Simulation summary

Calculations on zinc-blende ZnS in F-43m with vdW-DF-cx yield an energy relative to the P63mc structure of 0.09 meV/atom.
With LDA, we obtain for trigonal SiC in P3m1, no. 156 an energy relative to the P63mc structure of 1.01 meV/atom.